Simulation summary

| compound | symmetry | system | method | remark | result |
|---|---|---|---|---|---|
| InGaPAs | Pmm2 | +1.5% biaxial strain in the (001) plane, other dimensions held | MACE-MPA-0+D3(BJ) (machine-learned potential) | - | minimum optical phonon frequency ω_min at the Γ point (imaginary modes negative) 72.28 1/cm |
| AgP2 | P21/c | +4.5% shear strain between [001] and [010] | LDA (VWN) | - | calculated min. direct gap 0.541 eV |
| intermetallic IrCo2 | P-3m1 | +1.2% strain applied along the [0001] axis | DFT (PBEsol) | not the ground state | average transverse strain -0.213 % |
| CoNi3Si8 | Pm-3m | - | DFT-LDA | - | calculated energy gap 0.00 eV |
| barium iron tantalate | P4/mmm | biaxial ε∥ = +3%, (001) plane | DFT (PBEsol) | not the ground state | mean density of states in a window of roughly ±0.2 eV centred on EF 0.229 states/eV per atom; spin polarization ratio near the Fermi energy -49.98 %; maximum site-projected spin moment 3.644 Bohr magnetons |
| intermetallic Fe6PtPd | P4/mmm | - | EAM (force field) | - | Hill shear modulus 42.79 GPa; isotropic Young's modulus in the Voigt–Reuss–Hill (VRH) scheme 117.1 GPa; single-crystal elastic constant C11 169.1 GPa; single-crystal elastic constant C12 136.9 GPa; single-crystal elastic constant C13 138.4 GPa; single-crystal elastic constant C33 167.6 GPa |
| PbSiC2 | P3m1 | -3% biaxial strain in the (0001) plane | DFT (PBE) | - | strain perpendicular to the (0001) plane 0.862 % |
| Bi2ZrWO8 (bismuth zirconium tungsten oxide) | C2 | biaxial ε∥ = -1.2%, (010) plane | MACE-MPA-0 (machine-learned potential) | - | strain energy 3.058 meV atom⁻¹; mean in-plane stress σ∥ (positive = tensile) -2.957 GPa |
| BaPtP | P213 | -3% uniaxial strain along [111] | PET-OMAD-S (machine-learned potential) | - | average volume per atom 22.7 Å^3/atom |
| NbBi2Y4SbS14 | C2/m | - | SevenNet-0 (machine-learned potential) | - | Hill shear modulus 20.16 GPa; isotropic Young's modulus in the Voigt–Reuss–Hill (VRH) scheme 54.74 GPa |
| intermetallic GaAlBi2 | R3m | in the unit cell of GaAlSb2 | PET-OMat-S (machine-learned potential) | - | single-crystal elastic constant C44 16.14 GPa; ν_VRH 0.355; polycrystalline longitudinal sound velocity 3.495 km/s; transverse elastic wave velocity in the polycrystal 1.658 km/s; Debye temperature ΘD from the average sound velocity 178.5 K |
| ScNbZr2F6 (scandium niobium zirconium fluoride) | Amm2 | at 6 GPa | r2SCAN+rVV10 | - | average volume per atom 13.0 Å^3/atom |
| SiGe | P3m1 | +0.75% strain applied along the [0001] axis | DFT (PBEsol) | - | minimum optical phonon frequency ω_min at the Γ point (imaginary modes negative) 45.32 1/cm |
| diantimony trisulfide | R-3m | - | DFT-LDA | - | minimum optical phonon frequency ω_min at the Γ point (imaginary modes negative) 63.45 1/cm |
| Al2PAs | R3m | - | MACE-MPA-0+D3(BJ) (machine-learned potential) | without LO-TO splitting | highest-frequency Γ mode without LO–TO splitting 412 1/cm |
| LaAlSc2O6 | P-3m1 | - | SevenNet-0 (machine-learned potential) | - | ΔEf -3.11 eV atom⁻¹ |